DFT results

Within WC, chalcopyrite AlAgSe₂ (I4̄2d, #122) (uniaxial strain ε = -1.6% along [110]) is found to have a strain energy of 1.053 meV atom⁻¹ and a uniaxial normal stress (compression negative) of -0.854 GPa. Within PET-OMAD-S (machine-learned potential), güggenite (Cu₂MgO₃) (uniaxial strain ε = -0.5% along [100]) is found to have a strain energy of 0.207 meV atom⁻¹ and a uniaxial normal stress (compression negative) of -1.306 GPa. Pt₂La₂SiGe₃ (Amm2, #38) (uniaxial strain ε = -3% along [001]) was studied in r²SCAN (remark: doubtful), where its strain energy equals 7.825 meV atom⁻¹. Cu₃NiCo₄ (R3̄m, #166) (-0.5% biaxial strain parallel to (101̄0)) was studied in PET-OMat-S (machine-learned potential), where its strain energy equals 0.537 meV atom⁻¹ and its average in-plane stress (σxx + σyy)/2 (tensile > 0) equals -1.550 GPa. Within PBEsol, In₂Al₄As₅Bi (P3m1, #156) (-0.75% biaxial strain parallel to (0001)) is found to have a strain energy of 1.206 meV atom⁻¹ and an average in-plane stress (σxx + σyy)/2 (tensile > 0) of -0.992 GPa. Within LDA, IrRuO₄ (Pmn2₁, #31) (+1.2% biaxial strain parallel to (001)) is found to have a strain energy of 3.051 meV atom⁻¹ and an average in-plane stress (σxx + σyy)/2 (tensile > 0) of 3.929 GPa. Within SevenNet-0+D3(BJ) (machine-learned potential), Ga4TeS3 (Pm) (+2.25% shear strain between [100] and [010]) is found to have a strain energy of 0.743 meV atom⁻¹ and a shear stress σs of 0.447 GPa. HfHg₃Se₂Br₆ (P2₁/c, #14) (shear strain of +3.38% between the [100] and [010] directions) was studied in PET-OMAD-S (machine-learned potential), where its strain energy equals 1.245 meV atom⁻¹ and its shear stress σs equals 0.412 GPa. Cr2S3Se (P3m1) (-0.5% biaxial strain in the (0001) plane) was studied in optB88-vdW, where its strain energy equals 0.647 meV atom⁻¹ and its average in-plane stress (σxx + σyy)/2 (tensile > 0) equals -1.225 GPa. Within PET-OMat-S (machine-learned potential), Te2SeSO8 (Cm) (-0.5% uniaxial strain along [010]) is found to have a strain energy of 0.256 meV atom⁻¹ and a uniaxial normal stress (compression negative) of -0.996 GPa. SC16 GaAs (+2.4% biaxial strain parallel to (001)) was studied in GAM, where its strain energy equals 7.727 meV atom⁻¹ and its average in-plane stress (σxx + σyy)/2 (tensile > 0) equals 2.359 GPa. cubic SnNb₃ (-3% biaxial strain parallel to (110)) was studied in HSE12s, where its strain energy equals 15.48 meV atom⁻¹ and its average in-plane stress (σxx + σyy)/2 (tensile > 0) equals -7.992 GPa. Within PBEsol, Ir₃Ca₂As₄ (P4mm, #99) (+1.5% strain along [001], no Poisson relaxation) is found to have a strain energy of 1.684 meV atom⁻¹ and a uniaxial normal stress (compression negative) of 1.993 GPa. Al₂Cr₃NbC₂ (P3m1, #156) (-2% biaxial strain parallel to (0001)) was studied in HSE06, where its strain energy equals 12.42 meV atom⁻¹ and its average in-plane stress (σxx + σyy)/2 (tensile > 0) equals -8.607 GPa. Within r²SCAN0, Mo3Te4 (R-3) (+1.6% biaxial strain in the (11-20) plane, other dimensions held) is found to have a strain energy of 3.464 meV atom⁻¹ and an average in-plane stress (σxx + σyy)/2 (tensile > 0) of 1.295 GPa. Within r²SCAN-L, InAl7N2P6 (Pmm2) (-2.4% uniaxial strain along [010]) is found to have a strain energy of 5.801 meV atom⁻¹ and a uniaxial normal stress (compression negative) of -3.994 GPa. Ag2Al (Pmmn) (-1% biaxial strain in the (001) plane) was studied in PET-OMat-S (machine-learned potential), where its strain energy equals 1.145 meV atom⁻¹ and its average in-plane stress (σxx + σyy)/2 (tensile > 0) equals -1.059 GPa. Within rVV10, tetradymite-type Bi2Te2Se (R-3m) (+0.75% uniaxial strain along [1-100]) is found to have a strain energy of 0.295 meV atom⁻¹ and a uniaxial normal stress (compression negative) of 0.370 GPa. Within PBEsol, Hg4SSe2Te (R3m) (+1.5% biaxial strain in the (10-10) plane) is found to have a strain energy of 2.430 meV atom⁻¹ and an average in-plane stress (σxx + σyy)/2 (tensile > 0) of 0.952 GPa. Al₃GaAs₄ (R3m, #160) (-1% biaxial strain parallel to (0001)) was studied in GFN1-xTB (tight binding), where its strain energy equals 1.847 meV atom⁻¹ and its average in-plane stress (σxx + σyy)/2 (tensile > 0) equals -1.333 GPa. Within GFN1-xTB (tight binding), Ru (Fm3̄m, #225) (ε_biax = +1% in the (111) plane, all other strains zero) is found to have a strain energy of 5.465 meV atom⁻¹ and an average in-plane stress (σxx + σyy)/2 (tensile > 0) of 5.128 GPa. Within PET-OMat-S (machine-learned potential), Pb₃Sn₃S₂Te₄ (Pm, #6) (uniaxial strain ε = -0.5% along [100]) is found to have a strain energy of 0.069 meV atom⁻¹ and a uniaxial normal stress (compression negative) of -0.143 GPa. Within EAM (force field), Cu₂Pd₈Fe (C2/m, #12) (+2% biaxial strain parallel to (001)) is found to have a strain energy of 7.679 meV atom⁻¹ and an average in-plane stress (σxx + σyy)/2 (tensile > 0) of 4.210 GPa. V₃B₄ (Immm, #71) (shear strain of +1.5% between the [001] and [010] directions) was studied in PET-MAD-S 1.6 (machine-learned potential), where its strain energy equals 1.290 meV atom⁻¹ and its shear stress σs equals 3.355 GPa.